{"compound": "gaseous TiCp(OMe)⁺", "system": "doublet, cation of: (cyclopentadienyl)(methoxo)titanium", "method": "ωB97X-D3(BJ)", "net Hirshfeld charge on the Ti atom [e]": 0.78, "Hirshfeld charge on the Cp ligand [e]": 0.27, "Hirshfeld charge of the OMe group [e]": -0.05, "Hirshfeld spin on Ti": 0.97, "Hirshfeld spin population on the Cp ligand": 0.04, "methoxido ligand spin population from Hirshfeld analysis": -0.01}
{"compound": "amorphous InGaZnO4 with a low mass density of 5.53 g cm⁻³", "system": "Ga atom (bonded to 4 O; 3.78 Å from the defect) at an O vacancy holding two H (charge +2; as one H on metal and a hydroxyl; the missing O was bonded to 2 In and 1 Zn; nearest metals In at 2.1 Å, In at 2.1 Å, Zn at 2.6 Å, Zn at 3.6 Å and Zn at 3.6 Å)", "method": "DFT-r2SCAN", "remark": "not checked against measurements; a learned potential made the glass; without the cell's charged background, about 0.2 eV higher per unit of positive charge; with the core hole its sign may differ", "initial-state Ga 1s core-level binding energy shift relative to the Ga average in the defect-free film [eV]": -0.31, "ΔEB(Ga 1s, initial state) with respect to the same site in the defect-free cell [eV]": 0.01}
{"compound": "an isolated pair of neutral Rb and Pt atoms", "system": "lowest electronic state found", "method": "scalar-relativistic r2SCAN", "HOMO eigenvalue at an interatomic distance of 1.4 Å [eV]": -3.26, "HOMO eigenvalue at an interatomic distance of 1.5 Å [eV]": -3.33, "HOMO eigenvalue at an interatomic distance of 1.6 Å [eV]": -3.42, "HOMO eigenvalue at an interatomic distance of 1.8 Å [eV]": -3.67, "HOMO eigenvalue at an interatomic distance of 2 Å [eV]": -3.97, "HOMO eigenvalue at an interatomic distance of 2.2 Å [eV]": -4.18}
{"compound": "neutral aqueous hydrolysis of Si(OH)3–OSiF3 (a cluster mimicking SiO2) at the Si–O bond", "system": "3 further explicit waters, in pure water, associative path", "method": "LC-ωPBE-D3(BJ)/SMD//B3LYP-D4", "remark": "this method missed its lab check", "largest free energy barrier at 25 °C measured from the reactants or any preceding minimum [kJ mol⁻¹]": 76.5, "log10 of the Eyring rate constant per bond (s⁻¹) in pure water at 25 °C": -0.6}
{"compound": "diamond (C)", "system": "point defect Hf_{C}, neutral, 1e20 defects/cm³", "method": "PBEsol (partly with r2SCAN force constants) + T-matrix and Boltzmann transport", "remark": "the same calculation in r2SCAN missed its lab check; from a small supercell, whose images affect the defect strongly", "300 K lattice thermal conductivity with phonon MFPs boundary-limited to 20 nm [W m⁻¹ K⁻¹]": 60.0, "300 K lattice thermal conductivity with phonon MFPs boundary-limited to 100 nm [W m⁻¹ K⁻¹]": 148, "300 K lattice thermal conductivity with phonon MFPs boundary-limited to 1000 nm [W m⁻¹ K⁻¹]": 246}
{"compound": "O-precovered Ru(0001) (0.25 ML, hcp sites, 2×2)", "system": "surface Ru atom (bonded to 9 Ru, and to S of the adsorbate; 1.2 Å below the adsorbate-free surface's top heavy atom) beside intact adsorbed PhSH, coverage 0.99 per nm²", "method": "r2SCAN on r2SCAN+rVV10 geometries", "remark": "at best metastable, as a reacted form is lower", "Q_Bader of Ru (ground state) [e]": 0.04, "net Bader charge of the core-ionized ruthenium atom, core-hole charge included [e]": -0.26}
{"compound": "elementary step HCOOH* + * → CHOH* + O* on Mo(110)", "method": "rev-vdW-DF2", "remark": "not checked against measurements", "ΔrE for separately adsorbed species [eV]": -1.13}
{"compound": "interstitial O at the asymmetric 52.2° grain boundary (3 -4 0)/(2 -11 10) (Σ75) in CsCl-type NiAl", "system": "site ranked 73 of 141 from the most stable by a learned potential, 0.81 solute atoms per nm²", "method": "LAK + Landauer transport", "remark": "the same calculation in r2SCAN missed its lab check on pure metals' clean boundaries; it moved off that site as it relaxed; may depend on the cell's size; may not be converged", "RA_doped − RA_clean [fΩ m²]": 0.093, "RA product [fΩ m²]": 0.871, "mean reflection coefficient for electrons arriving from the (3 -4 0) grain [%]": 47.0, "mean reflection coefficient for electrons arriving from the (2 -11 10) grain [%]": 47.6, "specific Landauer conductance (per unit area) [×10¹⁵ S/m²]": 0.5429}